According to GGA-PBEsol, ThOs2B2 [Fddd] (+0.5% biaxial strain in the (010) plane) has a density of electronic states g(E) within roughly 0.2 eV on either side of the Fermi level of 0.308 states/eV per atom, a strain energy per atom of 0.911 meV atom⁻¹ and a mean biaxial stress (tension positive) of 1.960 GPa.

At the GGA-PBEsol level, PtNiGeSi [Pm, no. 6] (at 15 GPa) shows a density of electronic states g(E) within roughly 0.2 eV on either side of the Fermi level of 0.328 states/eV per atom.

At the WC level, TiMoCu [F-43m] (on the lattice of TiMoAl) shows a density of electronic states g(E) within roughly 0.2 eV on either side of the Fermi level of 1.119 states/eV per atom, an average Fermi velocity of 1.765 10⁵ m/s, a degree of spin polarisation around EF of -31.61 % and a maximum local spin moment of 1.165 Bohr magnetons.

According to DFT-LDA, SrZrC2I2 [Cm, no. 8] (+0.8% biaxial strain in the (001) plane) has a density of electronic states g(E) within roughly 0.2 eV on either side of the Fermi level of 0.349 states/eV per atom, a strain energy per atom of 0.753 meV atom⁻¹ and a mean biaxial stress (tension positive) of 0.718 GPa.

According to GGA-PBE, rock-salt HfN has a density of electronic states g(E) within roughly 0.2 eV on either side of the Fermi level of 0.303 states/eV per atom and an average Fermi velocity of 10.96 10⁵ m/s.

At the GGA-PBEsol level, Cd4Se3Te [R-3m] shows a density of electronic states g(E) within roughly 0.2 eV on either side of the Fermi level of 0.218 states/eV per atom.

According to DFT-LDA, W2Se [P4/nmm] has a density of electronic states g(E) within roughly 0.2 eV on either side of the Fermi level of 0.565 states/eV per atom.

At the GGA-PBEsol level, Si4GeSn3 [Cm, no. 8] (-2% uniaxial strain along [100]) shows a density of electronic states g(E) within roughly 0.2 eV on either side of the Fermi level of 0.044 states/eV per atom, a strain energy per atom of 3.479 meV atom⁻¹ and a uniaxial tensile stress (negative in compression) of -2.136 GPa.